First-principles data

## LiScC in F-43m, #216
DFT-LDA results
remark: without LO-TO splitting
top zone-centre optical mode: 534 cm^-1

## CdZn4Se4Te in Imm2
HSE results
remark: without LO-TO splitting
top zone-centre optical mode: 229 cm^-1

## Sc2VC2 in C2/c, #15
GGA-PBEsol results
remark: without LO-TO splitting
top zone-centre optical mode: 694 cm^-1

## CaSn in Cmcm
DFT-LDA results
remark: without LO-TO splitting
top zone-centre optical mode: 190 cm^-1

## ordered Mg0.25Cd0.75Se0.25Te0.75 in R3m, #160, sheared by +1.2% between the [11-20] and [0001] axes
PET-OMat-S (machine-learned potential) results
remark: without LO-TO splitting
top zone-centre optical mode: 245 cm^-1

## rutile NbO2, lattice parameters set to MoO2 values
HSE results
remark: without LO-TO splitting
top zone-centre optical mode: 617 cm^-1

## La2AgF8 in C2/m, #12
r²SCAN results
remark: without LO-TO splitting
top zone-centre optical mode: 451 cm^-1

## ScZrZn in P4/nmm
SevenNet-l3i5 (machine-learned potential) results
remark: without LO-TO splitting
top zone-centre optical mode: 179 cm^-1